crystal	system	functional	remark	result
adsorbed CH4 on Ir(111) with preadsorbed CH3 at 7.8 per nm²	supercell area of 1.03 nm²	rev-vdW-DF2	this method missed its lab check on clean surfaces	energy of adsorption (negative = exothermic) -0.12 eV; adsorption energy difference from the bare surface (positive if weaker) 0.02 eV
HF/α-cristobalite SiO2(101) with 4.9 Si–CH3 nm⁻²	molecularly adsorbed at 0.61 per nm²	RPBE-D3//r²SCAN+rVV10	not checked against measurements	adsorption energy, defined as E(adsorbate/surface) − E(surface) − E(free adsorbate) -0.36 eV
SiH3(NMe2) adsorbed on Si(100)-(2×1), with one Cl on each dimer atom	molecularly adsorbed at 0.85 per nm²	HSE06-D3//r²SCAN+rVV10	not checked against measurements	adsorption energy, defined as E(adsorbate/surface) − E(surface) − E(free adsorbate) -0.35 eV
W(NtBu)2(NMe2)2 adsorbed on chlorinated monoclinic HfO2(-111), with 2.3 terminal Cl and 6.9 bridging Cl per nm²	coverage 0.57 per nm², intact	HSE06-D3//r²SCAN+rVV10	not checked against measurements	adsorption energy, defined as E(adsorbate/surface) − E(surface) − E(free adsorbate) -1.05 eV
N,N'-diisopropyl-N'',N''-dimethylguanidine adsorbed on hydroxylated α-Al2O3(0001), with 15.3 bridging OH per nm²	molecularly adsorbed at 0.73 per nm²	RPBE-D3//r²SCAN+rVV10	not checked against measurements	adsorption energy, defined as E(adsorbate/surface) − E(surface) − E(free adsorbate) -1.06 eV
H2O adsorbed on Ru(0001) already carrying 7.9 O adatoms per square nanometre	supercell area of 1.02 nm²	rev-vdW-DF2	this method missed its lab check on clean surfaces	energy of adsorption (negative = exothermic) -0.75 eV; adsorption energy difference from the bare surface (positive if weaker) -0.14 eV
MoF6 adsorbed on Mo(110) precovered with 5.3 NH per nm²	1.12 nm² cell	RPBE//rev-vdW-DF2	the same calculation in rev-vdW-DF2 missed its lab check on clean surfaces; the layer rearranges into a higher form than its reference, and a lower one may exist	energy of adsorption (negative = exothermic) -1.60 eV; adsorption energy difference from the bare surface (positive if weaker) -0.14 eV
SiH2Cl2 adsorbed on Ge(100)-(2×1), with one H on each dimer atom	coverage 0.78 per nm², intact	RPBE-D3//r²SCAN+rVV10	not checked against measurements	adsorption energy, defined as E(adsorbate/surface) − E(surface) − E(free adsorbate) -0.27 eV
HfBr4 on amorphous Si3N4 (4.3 NH2 and 4.3 NH per nm²)	molecularly adsorbed at 0.86 per nm²	r²SCAN+rVV10	not checked against measurements; one small patch, and a learned potential made the glass; the surface is metastable, as it has a lower form; at best metastable, as a reacted form is lower in r2SCAN+rVV10	adsorption energy, defined as E(adsorbate/surface) − E(surface) − E(free adsorbate) -2.03 eV
W(NtBu)2(NMe2)2 adsorbed on bare bixbyite In2O3(111)	molecularly adsorbed at 0.56 per nm²	RPBE-D3//r²SCAN+rVV10	not checked against measurements	adsorption energy, defined as E(adsorbate/surface) − E(surface) − E(free adsorbate) -1.90 eV
Sc(MeCp)3 adsorbed on Al/Sc-terminated Al3Sc(111)	-	RPBE//rev-vdW-DF2	the same calculation in rev-vdW-DF2 missed its lab check	energy of adsorption (negative = exothermic) -0.14 eV; formation energy with Sc(s), CH4(g) and H2(g) as reference states 19.09 eV
atomic H adsorbed on Si0.5Ge0.5(100), with OH on each dimer's Si and H on its Ge, on alternate sides of the row	coverage 0.82 per nm²	r²SCAN+rVV10	not checked against measurements; one random arrangement of the alloy; a bond of the surface opens	adsorption energy, defined as E(adsorbate/surface) − E(surface) − E(free adsorbate) -1.53 eV; energy of adsorption from half an isolated H2 molecule 0.81 eV
HfCl4 adsorbed at the hydroxylated (001) surface of anatase TiO2, with a terminal OH density of 4.7 nm⁻²	molecularly adsorbed at 0.78 per nm²	r²SCAN+rVV10	not checked against measurements; the real surface's reconstruction is left out	adsorption energy, defined as E(adsorbate/surface) − E(surface) − E(free adsorbate) -1.54 eV
H2O(ads) on freestanding ML-MoSe2	molecularly adsorbed at 0.66 per nm²	r²SCAN+rVV10	not checked against measurements	adsorption energy, defined as E(adsorbate/surface) − E(surface) − E(free adsorbate) -0.15 eV